DFT results

Within r²SCAN + SOC, intermetallic Y₂Fe₁₂Co₅ (R3̄m, No. 166) is found to have a magnetic anisotropy constant K of -0.014 MJ/m³ and a magnetocrystalline anisotropy (MCA) of -0.0014 meV per magnetic atom.
ZrFeZn2 (Cmcm) was studied in r²SCAN + SOC, where its magnetic anisotropy constant K equals 0.017 MJ/m³ and its magnetocrystalline anisotropy (MCA) equals 0.0067 meV per magnetic atom.
Within r²SCAN + SOC, intermetallic NbV₂Sn (P4/mmm, No. 123) is found to have a magnetic anisotropy constant K of 0.10 MJ/m³ and a magnetocrystalline anisotropy (MCA) of 0.021 meV per magnetic atom.
the magnesium cobalt iridium carbide MgCo₂IrC (P4/mmm, No. 123) was studied in r²SCAN + SOC, where its magnetic anisotropy constant K equals -2.22 MJ/m³ and its magnetocrystalline anisotropy (MCA) equals -0.41 meV per magnetic atom.